First-principles data

[DFT-PBEsol] scandium bismuth gallium oxide ScBi2GaO6 (space group R3, no. 146): mean electron effective mass = 0.63 electron masses
[DFT-PBEsol] In3GaAl2N6 (space group P3m1), P3m1 order with 12% unlike pairs: mean electron effective mass = 0.10 electron masses
[SCAN] calcium bismuth tin oxide CaBi2SnO6 (space group R-3, no. 148), -0.75% biaxial strain in the (0001) plane: mean electron effective mass = 0.54 electron masses
[DFT-PBE] Sr2GaSbO6 (space group Fm-3m): mean electron effective mass = 0.20 electron masses